PET-OMat-S (machine-learned potential) predicts that Al7Co2Nb2Ta (space group Cm, #8) (-0.75% uniaxial strain along [010]) has a strain energy Es of 0.748 meV per atom and a uniaxial stress σ (positive in tension) of -2.075 GPa.
r²SCAN gives Al4Sb3Se (space group Cmmm, #65) a volume of 22.6 Å^3/atom.
PET-OMat-S (machine-learned potential) predicts that Fe7Ge (space group I4/mmm) has a bulk modulus of 136 GPa.
rMS-RPBEl predicts that Ti2VMoS8 (space group Pmm2) (remark: doubtful) has an extinction coefficient at 589 nm of 1.037.
HSE06+D3 gives C2Cl4N3P (space group Cmcm) (+1.5% biaxial strain in the (010) plane, other dimensions held) a calculated minimum direct energy gap of 4.995 eV, a strain energy Es of 0.111 meV per atom and an average in-plane stress (σxx + σyy)/2 (tensile > 0) of 0.214 GPa.
LDA predicts that Cr2IrSbO8 (space group Cmmm, #65) has an average DOS within approximately ±0.4 eV of the Fermi level of 0.291 states/eV per atom, a spin polarization near the Fermi level of 66.40 % and a largest atomic spin magnetic moment of 2.247 μB.
SOGGA gives BaKAs (space group F-43m, #216) (on the lattice of KBaSb) a Poisson's ratio from the Hill-averaged bulk and shear moduli of 0.215, an aggregate compressional wave velocity VP of 2.688 km/s, a vt (polycrystal) of 1.620 km/s and a θD from the mean sound velocity of 150.4 K.
PET-OMat-S (machine-learned potential) predicts that CoTe5 (space group Cmmm) has a volume of 30.3 Å^3/atom.
LDA gives Pt4MoNb5 (space group P4/mmm, #123) (remark: doubtful: it includes the strain energy of another functional's geometry) an E_f of -0.35 eV atom⁻¹.
HSE predicts that Mn2Zr2CSi2 (space group I4/mmm) (remark: doubtful) has a volume of 15.4 Å^3/atom.
SevenNet-l3i5 (machine-learned potential) predicts that ReTa8 (space group I4/mmm, #139) has a lowest q = 0 optical phonon frequency ν_opt (minus sign if imaginary) of 67.65 1/cm.
HSE06+D3 gives CS2 (space group P42/mnm) (at 1.5 GPa) a cell parameter a of 5.018 Å, a unit-cell edge length c of 5.820 Å, a crystallographic density Dx of 1.725 g cm⁻³, a mean NN distance of 1.538 Å, a minimum first-shell coordination distance d_min of C of 1.538 Å and a first-shell C bond distance (max.) of 1.538 Å. Measurements on CS2 (phase not stated) at ambient pressure find a density of 1.5539 g/cm³ (157.5 K).